the gas-phase protolysis Pt(MeCp)(CH3)F2 + HF → Pt(MeCp)F3 + CH4 by ωB97X-D3(BJ) → r(Pt–C) of the reacting bond in the first reactant 2.04 Å, Mayer bond order in reactant 1 of the Pt–C bond involved in the reaction 0.91, Hirshfeld partial charge on the Pt atom of the first reactant 0.59 e, d(H–F) of the reacting bond in the second reactant 0.93 Å, MBO(H–F) for the reacting bond in the second reactant 0.97